Computed values

ScAl3O6 [R-3, #148]; r²SCAN0; calculated electronic band gap 8.2 eV